{"formula": "Ag3Pt2La", "sg": "P6/mmm", "xc": "SevenNet-l3i5 (machine-learned potential)", "formation energy from the elements [eV/atom]": -0.39}